Computed values

crystal & system & method & remark & Gibbs energy of the fifth transition state relative to the separated reactants (H transfer, 25 °C) [kJ/mol] \\
\hline
the aqueous cleavage of the Si-N bond of Si(NH2)3-N(SiH3)2 (a cluster model of silicon nitride) by water (helped by H3PO4) & 3 further explicit waters, etchant at 1 mol/L, associative path & LC-ωPBE-D3(BJ)/SMD//B3LYP-D4 & this method missed its lab check; in ωB97M-V/SMD it lies below a neighboring minimum, so is no barrier from that side & -62.2 \\